HfPtPdCu (space group I$\bar{4}$m2)
functional: GGA-PBEsol
E$_f$: -0.77 eV/atom

MgNi$_4$P$_2$(10$\bar{1}$1) (space group R$\bar{3}$m), 9.7 Å thick film
functional: HSE
remark: doubtful: it includes the strain energy of another functional's geometry
surface formation energy: 1.39 J m⁻²

Ca2IrZn6 (space group P-3m1)
functional: PET-OMat-S (machine-learned potential)
bulk modulus K: 64 GPa

Hf$_2$Ti$_5$N$_7$ (space group R$\bar{3}$m), O$_{\mathrm{N}}$ defect (site 1 of 4), dopant: O, 14.3%
functional: HSE
near-Fermi-level density of states (DOS, window half-width ≈ 0.4 eV): 0.309 states/eV per atom

LaCrSe$_3$(010) (space group Pnma), 5.9 Å thick film
functional: GGA-PBEsol
E$_{vac}$ − E$_F$: 4.79 eV

wurtzite MnSe(10$\bar{1}$0), 10.8 Å thick film
functional: r²SCAN
remark: not the ground state
surface formation energy: 0.45 J m⁻²

CsMoO$_3$(110) (space group P2$_1$/m), 8.0 Å thick film
functional: TASK
magnetic moment per atom: 0.20 Bohr magnetons per atom

Zn$_3$CdHg$_2$S$_6$ (space group P1)
functional: r²SCAN
m$_e$*: 0.15 m₀

AuCu$_2$AlS$_4$ (space group I$\bar{4}$2m), Zn$_{\mathrm{Al}}$ defect, 1 in every 4 substituted
functional: GGA-PBEsol
near-Fermi-level density of states (DOS, window half-width ≈ 0.4 eV): 0.593 states/eV per atom

Zr6NbRh5 (space group Immm)
functional: PET-OMat-S (machine-learned potential)
VRH shear modulus G: 33.50 GPa
Young's modulus (Voigt–Reuss–Hill average): 93.72 GPa
Poisson's ratio (Voigt–Reuss–Hill average): 0.399
isotropic aggregate V$_P$: 4.754 km s⁻¹
transverse elastic wave velocity in the polycrystal: 1.951 km s⁻¹
Debye temperature from elastic wave velocities: 250.1 K

FeCoAs$_4$ (space group P2/m), neutral Va$_{\mathrm{As}}$ defect (next to 1 As, 2 Co and 1 Fe), 24-atom cell, μ$_i$ = μ$_i$(pure element)
functional: SevenNet-l3i5 (machine-learned potential)
defect formation enthalpy ΔH$_f$: 2.10 eV

Fe$_2$Co$_4$CGe$_2$(101) (space group I4/mmm), 4.1 Å thick film
functional: GGA-PBEsol
E$_{vac}$ − E$_F$: 4.70 eV